First-principles data

DFT (r2SCAN) run on Pd4Te (space group Fdd2), (100) surface, 9.6 Å film finished: density of states within about 0.2 eV of the Fermi energy = 0.709 states/eV per atom
SevenNet-0 (machine-learned potential) run on YLuBi2O8 (space group C2) finished: shear modulus (VRH average) = 50.40 GPa, Young's modulus E in the Hill approximation = 131.7 GPa, polycrystalline Poisson's ratio ν (Hill average) = 0.306, longitudinal wave speed cL in a polycrystal = 4.657 km s⁻¹, aggregate shear-wave velocity VS = 2.460 km s⁻¹, ΘD (elastic) = 344.2 K